Computed values

When Sr2P (11-20) (R-3m, no. 166) (11.1 Å thin film) is calculated with r²SCAN+rVV10, the DOS near E_F (about ±0.2 eV) is 0.333 states/eV per atom.
When Ti4TaAl5 (101) (P4/mmm, no. 123) (8.3 Å thin film) is calculated with PBEsol, the DOS near E_F (about ±0.2 eV) is 1.020 states/eV per atom.
When Au4Ag4Sn (110) (I4/mmm, no. 139) (6.3 Å thin film) is calculated with HSE12s (remark: doubtful), the DOS near E_F (about ±0.2 eV) is 0.342 states/eV per atom.
When AmP (Fm-3m, no. 225) is calculated with PBEsol (remark: doubtful), the DOS near E_F (about ±0.2 eV) is 1.584 states/eV per atom.
When BaPtNiAl5 (100) (Imm2, no. 44) (4.1 Å thin film) is calculated with PBEsol, the DOS near E_F (about ±0.2 eV) is 0.592 states/eV per atom.
When MoIr2 (Cmcm, no. 63) is calculated with PBEsol, the DOS near E_F (about ±0.2 eV) is 0.644 states/eV per atom.
We ran r²SCAN+SOC on In2Al2N3P (P3m1, no. 156) and found that its DOS near E_F (about ±0.2 eV) is 0.133 states/eV per atom.
We ran r2SCAN on Nb2Se3 (P3m1, no. 156) and found that its DOS near E_F (about ±0.2 eV) is 0.452 states/eV per atom.
When ZrCoSi (P4/nmm, no. 129) is calculated with r²SCAN+rVV10, the DOS near E_F (about ±0.2 eV) is 0.727 states/eV per atom.
When Mg2YAs2 (0001) (P-3m1, no. 164) (13.7 Å thin film) is calculated with r²SCAN+D3(BJ)+SOC, the DOS near E_F (about ±0.2 eV) is 0.414 states/eV per atom.
We ran LDA on a (001) slab of ScTiSi (roughly 7 angstroms thick, using the ordered phase's crystallographic axes, outermost scandium atoms replaced by zirconium) (remark: doubtful) and found that its DOS near E_F (about ±0.2 eV) is 1.214 states/eV per atom.
We ran PBEsol on a (110) slab of ordered Sr1.5Ca0.5Zn (with a thickness of about 8 Å) and found that its DOS near E_F (about ±0.2 eV) is 0.946 states/eV per atom.
When the (010) surface of Sb3Te2Se2 (C2/m) (10.7 Å film) is calculated with optB88-vdW, the DOS near E_F (about ±0.2 eV) is 0.289 states/eV per atom.
When a two-dimensional (2D) nanosheet of TiHfTaSe6 (Cm, no. 8) (number of layers: 2) is calculated with rVV10, the DOS near E_F (about ±0.2 eV) is 0.449 states/eV per atom.
We ran SG4 on Nb5Se4 (101) (I4/m, no. 87) (12.9 Å thin film) and found that its DOS near E_F (about ±0.2 eV) is 0.623 states/eV per atom.
We ran HSE06 on the (100) surface of Hf2Ti4In3 (C2/m) (6.9 Å film) and found that its DOS near E_F (about ±0.2 eV) is 0.549 states/eV per atom.
When ZrNiSi2 (Cmcm, no. 63) is calculated with SG4, the DOS near E_F (about ±0.2 eV) is 0.213 states/eV per atom.
When a sheet of Hf3Ti2Se8Te2 (Cm) (2 layers) is calculated with r2SCAN, the DOS near E_F (about ±0.2 eV) is 0.206 states/eV per atom.
We ran r2SCAN on Fe2Co (11-20) (P-6m2, no. 187) (6.1 Å thin film) (remark: doubtful) and found that its DOS near E_F (about ±0.2 eV) is 0.625 states/eV per atom, its spin polarization P close to the Fermi level is -39.64 % and its largest local magnetic moment (spin contribution) is 3.233 μ_B.
We ran PBEsol on the (001) surface of Nb2Sn (I4/mmm) (4.5 Å film) and found that its DOS near E_F (about ±0.2 eV) is 1.254 states/eV per atom.
When Ag3InSn2 (010) (Cmcm, no. 63) (8.5 Å thin film) is calculated with HSE06, the DOS near E_F (about ±0.2 eV) is 0.333 states/eV per atom.
When ScNi2B2C (I4/mmm, no. 139) is calculated with r2SCAN, the DOS near E_F (about ±0.2 eV) is 0.511 states/eV per atom.
When ZrCuSiP (P4/nmm) is calculated with PBEsol, the DOS near E_F (about ±0.2 eV) is 0.160 states/eV per atom.
When NiZrGeAs (100) (P4/nmm, no. 129) (5.6 Å thin film) is calculated with PBEsol, the DOS near E_F (about ±0.2 eV) is 0.856 states/eV per atom.